Calculations on InGa3Te4 (P3m1) (+1.5% uniaxial strain along [1-100], other dimensions held) with HSE06@PBE yield a calculated E_g of 0.59 eV. With rev-vdW-DF2, we obtain for VNbTe4 (P-6m2, No. 187) (at a pressure of 4 GPa) a lattice parameter a of 3.548 Å, a c-axis length of 13.18 Å, a mass per unit volume of 7.561 g cm⁻³, an average nearest-neighbor distance ⟨d_NN⟩ of 2.725 Å and a mean bond length between the V site and its 6 nearest neighbours of 2.678 Å. Calculations on alpha-Mg with PW91 yield a density of electronic states g(E) within roughly 0.2 eV on either side of the Fermi level of 0.418 states/eV per atom and a mean carrier speed at the Fermi energy of 9.981 10⁵ m/s. Calculations on W3Mo2Si10 (Fmmm) (+3% uniaxial strain along [100]) with DFT (r2SCAN) yield a density of electronic states g(E) within roughly 0.4 eV on either side of the Fermi level of 0.096 states/eV per atom. With AM05, we obtain for a 2D form of BiScSeTe2 (uniaxially strained by +2.4% along a shortest lattice vector) a calculated E_g of 0.76 eV. Calculations on La2PtSnO6 (R-3, No. 148) with PW91 yield a density of electronic states g(E) within roughly 0.2 eV on either side of the Fermi level of 0.430 states/eV per atom. Calculations on ordered Mg0.5Zn0.5O (Cm, No. 8) (P3m1 configuration) with SevenNet-0 (machine-learned potential) yield an energy relative to the ordered Pm structure of -3.151 meV atom⁻¹. With PET-MAD-S 1.6 (machine-learned potential), we obtain for CuSe (P4/nmm, No. 129) (remark: doubtful: it includes the strain energy of another functional's geometry) a ΔE (vs. P63/mmc phase) of 62.49 meV atom⁻¹.